{"compound": "InGaZnO4 (amorphous, low density, 5.24 g/cm³)", "system": "In atom (bonded to 6 O at 2.07 to 2.64 Å), defect-free quenched configuration #3", "method": "LAK on r2SCAN geometries", "remark": "such values missed their lab check, which had only other elements; a learned potential made the glass", "quadrupole coupling C_Q of ¹¹⁵In [MHz]": 220}